compound, system, theory, remark, result
Al2O3/Al0.25Ga0.75N(0001), "O vacancy (charge +2; 3.2 Å into the amorphous Al2O3 from the interface at the N face (000-1) of Al0.25Ga0.75N; nearest its centre are O at 2.4 Å, Al at 2.4 Å and Al at 2.5 Å) in a stack", PBEsol on HSE06 geometries, atoms' shifts narrowly missed their lab check; one small model of the interface; the glass has partly ordered; includes a wider rearrangement of the stack; atoms move off their sites, "initial-state contribution to the defect-induced Al 2p binding-energy shift of an atom 2.7 Å from the defect's center 0.10 eV; initial-state contribution to the defect-induced O 1s binding-energy shift of an atom 2.8 Å from the defect's center 0.73 eV; initial-state contribution to the defect-induced Al 2p binding-energy shift of an atom 2.8 Å from the defect's center 0.76 eV; initial-state contribution to the defect-induced O 1s binding-energy shift ΔE_B, averaged over 2 atoms at a distance of 2.9 Å from the defect center 0.58 eV; change in O 1s binding energy on introducing the defect (initial-state model, single atom, lower in value of 2 kinds of site 3.0 Å from the defect centre) 0.59 eV; defect-induced initial-state O 1s binding-energy shift for one atom 3.0 Å from the defect center (higher-valued of 2 site types at that distance) 0.73 eV"
Al2O3/GaN(0001), "O vacancy (charge 0; 2.7 Å into the amorphous Al2O3 from the interface at the Ga face (0001) of GaN; nearest its centre are Al at 1.4 Å, Al at 1.8 Å and Al at 1.9 Å) in a stack", PBEsol on HSE06 geometries, atoms' shifts narrowly missed their lab check; one small model of the interface; the glass has partly ordered, initial-state contribution to the defect-induced Al 2p binding-energy shift of an atom 1.4 Å from the defect's center -0.02 eV; initial-state contribution to the defect-induced Al 2p binding-energy shift of an atom 1.8 Å from the defect's center -0.50 eV; initial-state contribution to the defect-induced Al 2p binding-energy shift of an atom 1.9 Å from the defect's center 0.30 eV; initial-state contribution to the defect-induced O 1s binding-energy shift of an atom 1.9 Å from the defect's center 0.96 eV; initial-state contribution to the defect-induced O 1s binding-energy shift of an atom 2.4 Å from the defect's center 0.18 eV; initial-state contribution to the defect-induced O 1s binding-energy shift of an atom 2.7 Å from the defect's center -0.05 eV
amorphous ZrO2 film on amorphous Al2O3, "interstitial H (charge -1; 2.0 Å into the amorphous Al2O3 from the interface; nearest its centre are H at 0.0 Å, Al at 1.6 Å and Al at 2.0 Å) in a stack", PBEsol on HSE06 geometries, atoms' shifts narrowly missed their lab check; one small model of the interface; includes a wider rearrangement of the stack, "initial-state contribution to the defect-induced Al 2p binding-energy shift of an atom 2.7 Å from the defect's center -0.58 eV; initial-state contribution to the defect-induced O 1s binding-energy shift ΔE_B, averaged over 2 atoms at a distance of 2.7 Å from the defect center -0.45 eV; initial-state contribution to the defect-induced O 1s binding-energy shift of an atom 2.9 Å from the defect's center -0.13 eV; initial-state contribution to the defect-induced Al 2p binding-energy shift of an atom 3.0 Å from the defect's center -0.64 eV; initial-state contribution to the defect-induced O 1s binding-energy shift of an atom 3.1 Å from the defect's center -0.15 eV; initial-state contribution to the defect-induced Al 2p binding-energy shift of an atom 3.1 Å from the defect's center 0.01 eV"